Calculated properties

Ga2Se3 (monolayer, structure type α-In2Se3), at +1% biaxial strain, uniform polarization reversal at fixed lattice, at the transition state by r2SCAN+rVV10 (remark: not checked against measurements) → shortest Ga–Se interatomic distance for Ga with 4 neighbours 2.31 Å, maximum Ga–Se bond length for Ga with coordination number 4 2.48 Å, shortest Ga–Se interatomic distance for Ga with 6 neighbours 2.41 Å, maximum Ga–Se bond length for Ga with coordination number 6 3.13 Å
anatase (TiO2), substitutional boron on the titanium site (B_Ti) by r2SCAN with HSE06 band edges (remark: the host's gap is unsure; the carriers probably lie mostly on the host's atoms; this method missed its lab check) → (3+/2+) level relative to the valence band maximum 0.99 eV, (3+/2+) level's depth below the conduction band minimum 2.65 eV
P-doped 3C-SiC (F-43m, 4.5×10²⁰ cm⁻³, 0.926% of C sites substituted), periodic dopants in charge state q = 0, undoped lattice parameters from r2SCAN, w/o SOC by TASK on r2SCAN geometries (remark: not checked against measurements) → band velocity renormalization v/v_undoped at the Fermi surface (corrected for Brillouin-zone folding) 1, spectral weight of the band crossing EF after unfolding 95 %, phosphorus admixture in the band at the Fermi energy 1.4 %, host band weight on the substitution site before doping (at the Fermi surface) 0.3 %
Cl-terminated Si(100)-(2×1) (one Cl per dimer atom), etch step (*Si)2(*SiCl)SnCl + HCl(g) → (*Si)2SnCl2 + *SiHCl (HCl breaking the Sn-Si dimer bond; Sn in place of the reacting Si atom), supercell cross-section 1.18 nm² by transition-state theory on HSE06-D3(BJ)//r2SCAN+rVV10 (remark: r2SCAN+rVV10 missed its lab check on barriers) → log₁₀[r(1 Torr, 25 °C)/s⁻¹] for reaction from the gas phase (r per free site) -23.1, log₁₀[r(1 Torr, 250 °C)/s⁻¹] for reaction from the gas phase (r per free site) -12.0, log₁₀[r(1 Torr, 600 °C)/s⁻¹] for reaction from the gas phase (r per free site) -6.0, log₁₀[k(25 °C)/s⁻¹] for reaction from the adsorbed complex -17.1, log₁₀[k(250 °C)/s⁻¹] for reaction from the adsorbed complex -4.8
clean ruthenium (0001) surface, reaction Ru(tmm)(CO)3 → Ru(tmm)(CO)2* + CO* (Ru(tmm)(CO)3 = tricarbonyl(trimethylenemethane)ruthenium) at a full inhibitor layer of butylphosphonic acid (bound by BuPO3H2 → PC4H10O3* + ½ H2; 5.7 per nm²), simulation cell cross-section 1.57 nm² by r2SCAN+rVV10 (remark: not checked against measurements; a structure isn't fully relaxed; a surface atom is drawn up, over an unknown barrier; from a constrained structure, not a true saddle; other bonds change too; the reference layer relaxed to a lower form) → transition-state energy relative to the separated reactants 5.81 eV, ΔE‡ (from the adsorbed state) 6.21 eV, shift of the transition-state energy by the inhibitor, inhibited less uninhibited surface, each at its best site 9.74 eV
Ta(NMe2)5 adsorbed on bare Rh(111), molecular adsorbate, areal density 1.01 nm⁻² by r2SCAN+rVV10 (remark: at best metastable, as a reacted form is lower in r2SCAN+rVV10) → d_min(Ta_ads-Rh_surf) 2.69 Å, d_min(C_ads-Rh_surf) 2.46 Å, d_min(N_ads-Rh_surf) 2.12 Å, d_min(H_ads-Rh_surf) 1.91 Å, largest-magnitude change in Ta-N bond length on adsorption (signed) 0.297 Å, largest-magnitude change in C-N bond length on adsorption (signed) 0.031 Å
SiGe (F-43m) at a substitutional Bi doping level of 8.7×10²⁰ cm⁻³ (Ge-site dopant fraction x = 3.7%), periodically doped ordered alloy, neutral impurities, r2SCAN cell parameters from before doping, excluding SOC by DFT-r2SCAN (remark: the same calculation in HSE06 missed its lab check) → electron effective mass from the plasma frequency (undoped host, rigid bands, same n) 0.377 mₑ, unscreened plasmon energy of the undoped host at matched electron density in the rigid-band approximation (RBA) 1.78 eV
indium zinc oxide (amorphous, 1 In per 1 Zn), O atom (bonded to 1 In and 2 Zn; 3.83 Å from the defect) at an O vacancy holding two H (charge +2; as one H on metal and a hydroxyl; the missing O was bonded to 2 In and 1 Zn; nearest metals Zn at 1.9 Å, In at 2.0 Å, In at 2.3 Å, In at 3.2 Å and In at 3.4 Å) by LAK on r2SCAN geometries (remark: such values missed their lab check; a learned potential made the glass) → C_Q(¹⁷O) 2.98 MHz
NH2-covered α-cristobalite SiO2(101) (coverage 4.9 nm⁻²), reaction NH2* + aniline → NHPh* + NH3 (surface group's replacement), slab area 1.63 nm² per cell by HSE06-D3(BJ)//r2SCAN+rVV10 (remark: the surface is metastable, as it has a lower form) → calculated E_gap (thin slab, incl. surface states, before reaction) 6.01 eV, vacuum-aligned highest occupied eigenvalue of the initial slab -6.71 eV, slab LUMO energy relative to vacuum before the reaction step -0.71 eV, calculated energy gap of the reacted thin slab including surface states once any gaseous product has left 4.62 eV, highest occupied level of the slab relative to the vacuum level after the reaction and removal of any gaseous product -5.49 eV, lowest unoccupied orbital energy of the slab on the vacuum scale after the step, once any gaseous product has left -0.87 eV
WI4/W(110) adsorption system by detailed balance with unit sticking on rev-vdW-DF2 (remark: this method missed its lab check on binding energies; some starts fell apart, so it may be short-lived) → log10 k_des (s⁻¹) at 200 °C -57.8, log10 k_des (s⁻¹) at 300 °C -44.5, log10 k_des (s⁻¹) at 400 °C -35.2
*CH3NC → *CH2NC + *H over Cu(111) by harmonic transition-state theory on rev-vdW-DF2 (remark: this method missed its lab check on barriers) → log10 of the forward rate constant in s⁻¹ at 200 °C -1.5, log10 of the forward rate constant in s⁻¹ at 300 °C 0.9, log10 of the forward rate constant in s⁻¹ at 400 °C 2.6, log10 of the backward rate constant in site⁻¹ s⁻¹ at 300 °C and unit coverages 7.4
amorphous indium gallium zinc oxide with an atomic ratio of In:Ga:Zn = 2:2:1, O atom (bonded to 3 In; 3.75 Å from the defect) at interstitial H (charge -1; as a hydroxyl; nearest metals Zn at 2.6 Å, In at 2.7 Å, In at 2.8 Å, In at 3.0 Å and Ga at 3.2 Å) by DFT-r2SCAN (remark: not checked against measurements; a learned potential made the glass; metals trap two of the electrons, and in HSE06 such forms are almost never as stable as charge +1; includes a lasting rearrangement of the glass; without the cell's charged background, about 0.2 eV higher per unit of positive charge; with the core hole its sign may differ) → initial-state oxygen 1s core-electron binding energy minus its mean value in the film without defects -0.10 eV, initial-state ΔBE(O 1s) vs. the same atom without the defect 0.09 eV
IrAl in Pm-3m, free-standing 1.06 nm thick (110) film, 5 atomic layers, with 7.9 N atoms/nm² adsorbed in an ordered layer on the top face, 300 K, current along [001] by RPBE on rescaled r2SCAN geometries (remark: not checked against measurements) → Sharvin conductance per unit width 8.54 G₀/nm, Sharvin conductance per unit area 0.617 ×10¹⁵ S/m², bulk-normalized ballistic conductance per area 1.79, electrical conductivity normalized to the bulk value for the same constant relaxation time 1.63, ballistic conductance normalized to the clean-film value in the same crystallographic direction 0.795
the aqueous equilibrium [WO2Cl(OH)2(H2O)]⁻ ⇌ [WO2Cl(OH)3]²⁻ + H⁺ by r2SCAN-D4/SMD//B3LYP-D4 with no outer waters and a literature proton hydration energy (remark: the same calculation in ωB97M-V/SMD missed its lab check; the method's mean absolute error on like measurements is 4.0 log units) → dissociation constant (pKa, 25 °C) 10.9
amorphous Si3N4 with 4.3 NH2 and 4.3 NH per nm², reaction Mo(C6H6)2 → Mo(C6H6)* + C6H6 at a full inhibitor layer of acetic acid (bound by AcOH + NH2* → C2H3O2* + NH3; 4.3 per nm²), 1.16 nm² cell, gas at 10 Pa by transition-state theory on HSE06-D3(BJ)//r2SCAN+rVV10 (remark: not checked against measurements; a structure isn't fully relaxed; from a constrained structure, not a true saddle; its edge-sharing tetrahedra may be unusually reactive; one patch of a glass that a learned potential made; the slab has a lower form; the true top may be higher; with estimated vibrations) → log₁₀ of the net reaction rate per surface site (s⁻¹) at 150 °C, side reactions ignored -13.1, log₁₀ of the net reaction rate per surface site (s⁻¹) at 250 °C, side reactions ignored -10.0, log₁₀ of the net reaction rate per surface site (s⁻¹) at 350 °C, side reactions ignored -7.9
indium gallium oxide (amorphous, 1 In per 2 Ga), O atom (bonded to 1 In and 2 Ga; to 3 Ga without the defect; 1.99 Å from the defect) at an O vacancy (charge +2; the missing O was bonded to 2 In and 1 Ga; nearest metals Ga at 2.1 Å, In at 2.4 Å, In at 2.7 Å, Ga at 3.0 Å and Ga at 3.4 Å) by LAK on r2SCAN geometries (remark: such values missed their lab check; a learned potential made the glass) → C_Q(¹⁷O) 6.13 MHz